clean Cu(111) surface versus an a-SiO2 surface with 4.1 OH groups per nm², initial uptake of HfCl4 after the inhibitor hexafluoroacetylacetone (enol) (100 Pa; a layer with a one-molecule gap in each cell wherever it stays), precursor at 10 Pa by transition-state theory on rev-vdW-DF2//r2SCAN+rVV10 (no better than guessing on published processes) (remark: this method missed its lab check on sticking probabilities; first steps on ideal surfaces, not a film's selectivity; one patch of a glass that a learned potential made; the limits are for a further step that takes 1 s or no time; the slab has a lower form; this approach missed its lab check on selectivity; uptake on Cu(111) is rough) → lower bound on the orders of magnitude by which uptake is faster on Cu(111) than on SiO2 at 150 °C -8.7, lower bound on the orders of magnitude by which uptake is faster on Cu(111) than on SiO2 at 250 °C -9.8, lower bound on the orders of magnitude by which uptake is faster on Cu(111) than on SiO2 at 350 °C -10.1, upper bound for the uptake rate on Cu(111) relative to that on SiO2, as log10, at 150 °C 0.1, upper bound for the uptake rate on Cu(111) relative to that on SiO2, as log10, at 250 °C 0.4, upper bound for the uptake rate on Cu(111) relative to that on SiO2, as log10, at 350 °C 0.9